Calculated properties

We ran r²SCAN+SOC on Pb_Cu in copper oxide (CuO) (space group P4_2/mmc, No. 131) (dopant: Pb, 12.5%) and found that its density of states within about 0.4 eV of the Fermi level is 0.512 states/eV per atom.
When a neutral Ta vacancy (next to 8 Ru, 4 Ta and 2 Ti) in Ti3Ta2NbRu6 (space group P4mm) (24-atom cell) is calculated with r2SCAN, the density of states within about 0.4 eV of the Fermi level is 0.381 states/eV per atom.
When V_Ti⁰ in TiTaCo2Al4 intermetallic (space group Pmm2, No. 25) (32-atom supercell) is calculated with r2SCAN, the density of states within about 0.4 eV of the Fermi level is 0.555 states/eV per atom.
When MgRh2Al (space group Fm-3m) is calculated with PBEsol, the density of states within about 0.4 eV of the Fermi level is 0.309 states/eV per atom.
When Zr2IrPtCu2Al2 (space group P-4m2, No. 115) is calculated with PBEsol, the density of states within about 0.4 eV of the Fermi level is 0.493 states/eV per atom.
When strontium platinum phosphide (Sr4Pt3P) (space group Pmm2, No. 25) is calculated with r2SCAN, the density of states within about 0.4 eV of the Fermi level is 0.289 states/eV per atom.
We ran r2SCAN on V_Al⁰ in barium aluminum telluride (Ba2AlTe4) (space group P2_1/m, No. 11) (28-atom supercell) (remark: doubtful) and found that its density of states within about 0.4 eV of the Fermi level is 0.685 states/eV per atom.
When Ni_Pt (12-fold site) in CoPt2 intermetallic (space group P-62m, No. 189) (substituted fraction x = 1/18) is calculated with HSE06, the density of states within about 0.4 eV of the Fermi level is 0.330 states/eV per atom, the spin polarisation near the Fermi level is -21.93 %, the net spin moment of the cell is 26.67 μB and the largest spin moment on one atom is 2.531 μB.
When Au2CuSn3 intermetallic (space group P312, No. 149) is calculated with SCAN+rVV10, the density of states within about 0.4 eV of the Fermi level is 0.358 states/eV per atom.
We ran r2SCAN on W_Ta in zirconium tantalum silicide (Zr3TaSi2) (space group Fmm2, No. 42) (substituted fraction x = 1/6) and found that its density of states within about 0.4 eV of the Fermi level is 0.443 states/eV per atom.
We ran HSE03 on hafnium tantalum niobium carbide (HfTa2NbC4) (space group R3m, No. 160) and found that its density of states within about 0.4 eV of the Fermi level is 0.260 states/eV per atom.
When barium copper oxide (BaCu4O4) (space group P4/nbm, No. 125) is calculated with r²SCAN+D3(BJ)-ATM, the density of states within about 0.4 eV of the Fermi level is 0.595 states/eV per atom, the spin polarisation near the Fermi level is -37.24 % and the largest spin moment on one atom is 0.375 μB.
We ran r2SCAN on V_Sn⁰ (6-fold site) in Pt3Sn4 intermetallic (space group R-3m, No. 166) (28-atom supercell) and found that its density of states within about 0.4 eV of the Fermi level is 0.341 states/eV per atom.
When V_N⁰ (site 4 of 4) in Zr8CN7 (space group P4/mmm, No. 123) (32-atom supercell) is calculated with PBEsol, the density of states within about 0.4 eV of the Fermi level is 0.328 states/eV per atom.
We ran r2SCAN on Fe substituting for Co (next to 11 Co and 1 Si) in Co8Si (space group I4/mmm) (1 in 24) and found that its density of states within about 0.4 eV of the Fermi level is 0.760 states/eV per atom, its spin polarisation near the Fermi level is -62.01 %, its net spin moment of the cell is 42.7 μB and its largest spin moment on one atom is 2.860 μB.
We ran LDA on Pb substituting for In (site 1 of 3) in In3Ga3P2Sb4 (space group Cm) (1 in 9) and found that its density of states within about 0.4 eV of the Fermi level is 0.150 states/eV per atom.
We ran r2SCAN on Mg substituting for Zn (next to 6 Cu and 8 Zn) in Cu4Zn3 (space group I4/mmm) (1 in 15) and found that its density of states within about 0.4 eV of the Fermi level is 0.253 states/eV per atom.
We ran PBEsol on Sc_Hf in hafnium germanide (HfGe2) (space group P3_212, No. 153) (substituted fraction x = 1/9) and found that its density of states within about 0.4 eV of the Fermi level is 0.402 states/eV per atom.
We ran PBEsol on EuCdSn (space group P63mc) (remark: doubtful) and found that its density of states within about 0.4 eV of the Fermi level is 2.102 states/eV per atom.
When yttrium iridium silicide (YIrSi) (space group Pnma, No. 62) is calculated with PBEsol, the density of states within about 0.4 eV of the Fermi level is 0.438 states/eV per atom.
We ran HSE06 on a neutral Rh vacancy (14-fold site) in TaRh5Ga4 (space group P4/mmm) (40-atom cell) and found that its density of states within about 0.4 eV of the Fermi level is 0.277 states/eV per atom.
We ran r2SCAN on TaNbIrAl3 intermetallic (space group P6_3mc, No. 186) and found that its density of states within about 0.4 eV of the Fermi level is 0.507 states/eV per atom and its energy of mixing from Ta2IrAl3 and Nb2IrAl3 in the P63/mmc structure is 1.256 meV/atom.
We ran SG4 on hafnium nickel telluride (Hf6NiTe2) (space group P31m, No. 157) and found that its density of states within about 0.4 eV of the Fermi level is 0.646 states/eV per atom.
When Os_Ru in barium magnesium ruthenium oxide (Ba2MgRuO6) (space group Fm-3m, No. 225) (substituted fraction x = 1/4) is calculated with r2SCAN (remark: not the ground state), the density of states within about 0.4 eV of the Fermi level is 0.341 states/eV per atom, the spin polarisation near the Fermi level is 69.24 %, the net spin moment of the cell is 7.999 μB and the largest spin moment on one atom is 1.463 μB.
We ran GFN1-xTB (tight binding) on Cl_S (3-fold site) in magnesium titanium sulfide (MgTi4S8) (space group R-3m, No. 166) (substituted fraction x = 1/32) (remark: doubtful: it relaxed to a cell whose proportions differ from the given one's by over 8%) and found that its density of states within about 0.4 eV of the Fermi level is 1.933 states/eV per atom.
We ran HSE06+D3(BJ) on HfTe3 (space group P21/m) and found that its density of states within about 0.4 eV of the Fermi level is 0.244 states/eV per atom.
We ran HSE12 on La2ZnN2 (space group I4/mmm) and found that its density of states within about 0.4 eV of the Fermi level is 0.241 states/eV per atom.
We ran r²SCAN+D3(BJ) on V_Pd⁰ (site 2 of 4) in Pd9Cu2Bi intermetallic (space group P4/mmm, No. 123) (24-atom supercell) and found that its density of states within about 0.4 eV of the Fermi level is 0.731 states/eV per atom.
When Cu substituting for Si in Ti5Si3 (space group P63/mcm) (8.33% Cu) is calculated with LDA, the density of states within about 0.4 eV of the Fermi level is 0.791 states/eV per atom.
When Cd_Ag in Ca3Ag2Al7 intermetallic (space group R-3m, No. 166) (substituted fraction x = 1/8) is calculated with r2SCAN, the density of states within about 0.4 eV of the Fermi level is 0.356 states/eV per atom.
When B substituting for C (site 1 of 3) in Nb6C3N (space group R3) (1 in 12) is calculated with r2SCAN, the density of states within about 0.4 eV of the Fermi level is 0.426 states/eV per atom.
We ran optPBE-vdW on Sb substituting for P in Sc2PAs (space group R-3m) (1 in 13) and found that its density of states within about 0.4 eV of the Fermi level is 0.155 states/eV per atom.